First-principles data

At the r2SCAN+D3(BJ) level, bromine on the selenium site (Br_Se) (site 4 of 4) in Pt5PdSe12 (C2/m, no. 12) (1 in 24) shows a density of states within about 0.4 eV of the Fermi energy of 0.187 states/eV per atom.
According to DFT-PBEsol, a neutral nickel monovacancy (V_Ni) (11-fold site) in Sc2Ni3Sn2 (R3m, no. 160) (28-atom cell) has a density of states within about 0.4 eV of the Fermi energy of 0.649 states/eV per atom.
According to DFT (r2SCAN), a neutral ytterbium monovacancy (V_Yb) in MgCu2-type YbPt2 (24-atom cell) (remark: doubtful) has a density of states within about 0.4 eV of the Fermi energy of 4.511 states/eV per atom.
At the EV93 level, bismuth on the antimony site (Bi_Sb) in cuprous hexafluoroantimonate (Fm-3m, no. 225) (1 in 4) shows a density of states within about 0.4 eV of the Fermi energy of 0.232 states/eV per atom, a near-EF spin polarization of -81.51 %, a total spin moment ms of the cell of 2 μ_B and a highest spin moment of any atom of 0.520 μ_B.
At the mBEEF level, CaFeNiSi2 (I-4m2, no. 119) shows a density of states within about 0.4 eV of the Fermi energy of 0.439 states/eV per atom.
According to hybrid DFT (HSE06), magnesium on the palladium site (Mg_Pd) in PdAl (P213, no. 198) (1 in 16) has a density of states within about 0.4 eV of the Fermi energy of 0.141 states/eV per atom.
At the r2SCAN+D3(BJ) level, arsenic on the selenium site (As_Se) (next to 3 Ta) in TaMoS3Se (P3m1, no. 156) (1 in 6) shows a density of states within about 0.4 eV of the Fermi energy of 0.360 states/eV per atom.
At the BEEF-vdW level, AuCu3Al2 (I41/amd, no. 141) shows a density of states within about 0.4 eV of the Fermi energy of 0.230 states/eV per atom.
According to DFT-PBEsol, niobium on the zirconium site (Nb_Zr) (8-fold site) in Zr5Ge4 (P63/mcm, no. 193) (1 in 20) has a density of states within about 0.4 eV of the Fermi energy of 0.464 states/eV per atom.
At the HSE12s level, scandium on the tantalum site (Sc_Ta) in TiTaMoRu (F-43m, no. 216) (1 in 8) shows a density of states within about 0.4 eV of the Fermi energy of 0.682 states/eV per atom.
According to hybrid DFT (HSE06), aluminum on the silicon site (Al_Si) in MgNiSi (I4/mmm, no. 139) (1 in 10) has a density of states within about 0.4 eV of the Fermi energy of 0.340 states/eV per atom.
According to r2SCAN+SOC, hafnium on the tantalum site (Hf_Ta) (site 3 of 3) in Ta5Mo4 (P-3m1, no. 164) (1 in 20) has a density of states within about 0.4 eV of the Fermi energy of 0.817 states/eV per atom.
At the r2SCAN+D3(BJ) level, neutral platinum on the niobium site (Pt_Nb) in HfNbPtS6 (P3m1, no. 156) (36-atom cell) shows a density of states within about 0.4 eV of the Fermi energy of 0.217 states/eV per atom.
According to DFT (r2SCAN), tellurium on the sulfur site (Te_S) in rock salt yttrium monosulphide (1 in 16) has a density of states within about 0.4 eV of the Fermi energy of 0.455 states/eV per atom.
According to DFT (r2SCAN), Ti5Ga2N3 (R-3m, no. 166) has a density of states within about 0.4 eV of the Fermi energy of 0.446 states/eV per atom.
At the DFT-PBEsol level, cadmium on the gallium site (Cd_Ga) in Y3Pd4Ga4 (C2/m, no. 12) (1 in 12) shows a density of states within about 0.4 eV of the Fermi energy of 0.554 states/eV per atom.
According to r2SCAN-L, neutral bismuth on the scandium site (Bi_Sc) (site 2 of 3) in Sc5BiTe4 (Immm, no. 71) (30-atom cell) has a density of states within about 0.4 eV of the Fermi energy of 0.732 states/eV per atom.
At the DFT-PBEsol level, Hf6In2N (P-3m1, no. 164) shows a density of states within about 0.4 eV of the Fermi energy of 0.860 states/eV per atom.
According to HISS, a neutral tin monovacancy (V_Sn) (site 5 of 7) in ordered Sn0.5Ge0.5 (R3m, no. 160) (42-atom cell) has a density of states within about 0.4 eV of the Fermi energy of 0.155 states/eV per atom.
At the DFT-PBEsol level, Sr2Ag3AlSn4 (C222, no. 21) shows a density of states within about 0.4 eV of the Fermi energy of 0.267 states/eV per atom.
According to HSEsol, neutral gold on the germanium site (Au_Ge) (site 2 of 3) in Ca2Ir3AuGe4 (P-4m2, no. 115) (30-atom cell) (remark: doubtful: the average over energy may be far from the value at the Fermi level itself, and can even change the other way) has a density of states within about 0.4 eV of the Fermi energy of 0.472 states/eV per atom.
At the hybrid DFT (HSE06) level, Zn substituting for Al (site 1 of 3) in Mg5Al9 (R-3m) (1 in 36) shows a density of states within about 0.4 eV of the Fermi energy of 0.363 states/eV per atom.
At the GAM level, Mg3Y3Rh2Zn (P31m, no. 157) shows a density of states within about 0.4 eV of the Fermi energy of 0.661 states/eV per atom.
At the HSEsol level, Co substituting for Ni (12-fold site) in LaNi6Cu6 (C2/m) (1 in 12) shows a density of states within about 0.4 eV of the Fermi energy of 0.265 states/eV per atom, a near-EF spin polarization of -2.07 % and a highest spin moment of any atom of 1.862 μ_B.
According to DFT (r2SCAN), a neutral oxygen monovacancy (V_O) (site 2 of 5) in TaTi5O12 (C2/m, no. 12) (36-atom cell) has a density of states within about 0.4 eV of the Fermi energy of 0.516 states/eV per atom.
At the r2SCAN+SOC level, tungsten on the aluminum site (W_Al) in Ti3AlC (R-3m, no. 166) (1 in 7) shows a density of states within about 0.4 eV of the Fermi energy of 0.566 states/eV per atom.
At the MS-B86bl level, Ba5Ga2Al3Sn (P-6m2, no. 187) shows a density of states within about 0.4 eV of the Fermi energy of 0.404 states/eV per atom.
According to HSEsol, K3ZnF6 (I4/m) has a density of states within about 0.4 eV of the Fermi energy of 0.378 states/eV per atom.
According to DFT-PBEsol, L12 CrNi3 has a density of states within about 0.4 eV of the Fermi energy of 1.226 states/eV per atom, a near-EF spin polarization of 66.00 % and a highest spin moment of any atom of 1.959 μ_B.
At the DFT (r2SCAN) level, a neutral titanium monovacancy (V_Ti) in Ti2WTa2C5 (R-3m, no. 166) (40-atom cell) shows a density of states within about 0.4 eV of the Fermi energy of 0.294 states/eV per atom.
At the DFT-PBEsol level, a neutral manganese monovacancy (V_Mn) (4-fold site) in FeMn2S4 (Cm, no. 8) (28-atom cell) shows a density of states within about 0.4 eV of the Fermi energy of 0.656 states/eV per atom, a near-EF spin polarization of 39.15 %, a total spin moment ms of the cell of 2.886 μ_B and a highest spin moment of any atom of 3.530 μ_B.
According to GAM, tantalum on the calcium site (Ta_Ca) in CaPtGe (P213, no. 198) (1 in 8) has a density of states within about 0.4 eV of the Fermi energy of 0.449 states/eV per atom.